Simulation summary

Sc$_2$AlGaO$_6$ (R3, no. 146) by HSEsol (remark: doubtful: it includes the strain energy of another functional's geometry) => energy of mixing from ScAlO3 and ScGaO3 in the R32 structure -2.169 meV/atom